r2SCAN+U gives CrF3 [Fddd] a maximal altermagnetic spin-splitting energy of 0.18 eV, an average altermagnetic spin splitting of 0.036 eV and a stabilization energy of the best altermagnetic state over the best non-altermagnetic state of 3.8 meV per magnetic atom. r2SCAN+U gives FeH2O4Sc [Fdd2] a maximal altermagnetic spin-splitting energy of 0.31 eV, an average altermagnetic spin splitting of 0.067 eV and a stabilization energy of the best altermagnetic state over the best non-altermagnetic state of 49.5 meV per magnetic atom.